Simulation summary

Y3In2N5 [R-3m, #166] was studied in HSE06, where its calculated band gap Eg equals 2.5 eV.